wurtzite aluminum nitride, pair made of an oxygen-on-nitrogen substitution and a germanium-on-aluminum substitution, charge +1, spin 1/2, about Cs symmetry, nucleus: Al with 4 N at 1.87 to 1.90 Å, 6.31 Å from the atom with the most spin, mean of 2 alike / DD-PBE0 on HSE06 geometries (remark: this charge is never the stable one) / quadrupole coupling constant CQ(²⁷Al): 2.05 MHz / net spin within the atom's Voronoi cell: 0.002 electrons
α-aluminum oxide in #167, pair made of a hafnium-on-aluminum substitution and a hafnium-on-aluminum substitution, charge -1, spin 1/2, about Ci symmetry, nucleus: Al with 6 O at 1.85 to 1.99 Å, 3.57 Å from the atom with the most spin, mean of 2 alike / DD-PBE0 on HSE06 geometries / quadrupole coupling constant CQ(²⁷Al): -4.18 MHz / net spin within the atom's Voronoi cell: 0.002 electrons